Q: What does HSE03 give for the (110) surface of Ca2Ru3O8 (C2/m) (9.9 Å film)?
A: The magnetic moment is 0.23 μ_B/atom.